## clean monoclinic HfO₂(001) slab, F atom (bonded to Mo; F-Mo 1.84 Å) of intact adsorbed MoF6, adsorbate coverage of 0.95 per nm²
r2SCAN on r2SCAN+rVV10 geometries results
remark: the surface is metastable, as it has a lower form; partly dissociated, with a bond stretched by over 18%; at best metastable, as a reacted form is lower; a bond of the surface opens; less sure, as electrons probably drifted into a level that the hole pulls down
Bader charge on F in the core-hole state, including the charge of the hole: 0.06 e
screening electrons gained by the adsorbate with the core hole (Bader count, which overstates charge transfer): 0.39

## baddeleyite (zirconium dioxide), complex formed by Hf on the Zr site and F in an interstitial position, charge -1, atom: F with 3 Zr at 2.18 to 2.44 Å and 6 O at 2.28 to 2.63 Å, part of the defect
r²SCAN results
net Bader charge on F in the ground state: -0.80 e

## F/AlN(0001) at θ = 0.75 F per surface Al, surface F atom (bonded to Al; 0.1 Å below the adsorbate-free surface's top heavy atom; F-Al 1.66 Å; one of 4 alike) beside intact adsorbed aniline, adsorbate coverage of 1.00 per nm²
r2SCAN on r2SCAN+rVV10 geometries results
remark: the slab has an unscreened polarization field; a bond of the surface opens
net Bader charge of the fluorine atom in the ground state: -0.85 e
Bader charge on F in the core-hole state, including the charge of the hole: -0.01 e